r2SCAN on HSE06 geometries run on α-Al2O3 (space group R-3c), Mg on Al's site next to N on O's site, charge 0, spin 1, about C1 symmetry, nucleus: Al with 5 O at 1.84 to 1.97 Å and 1 N at 1.91 Å, 1.91 Å from the atom with the most spin (remark: the isotropic part lacks core polarization) finished: ²⁷Al isotropic hyperfine coupling constant = -22.4 MHz, axial part b of the aluminum-27 hyperfine interaction (A∥ = A_iso + 2b) = 1.08 MHz
r2SCAN on HSE06 geometries run on aluminium nitride, scandium atom occupying an aluminum lattice site complexed with a nitrogen interstitial (Sc_Al–N_i), charge +1, spin 1, about Cs symmetry, nucleus: Al with 4 N at 1.84 to 1.91 Å, 2.6 Å from the atom with the most spin, mean of 2 alike (remark: the isotropic part lacks core polarization) finished: ²⁷Al isotropic hyperfine coupling constant = 28.1 MHz, axial part b of the aluminum-27 hyperfine interaction (A∥ = A_iso + 2b) = 4.43 MHz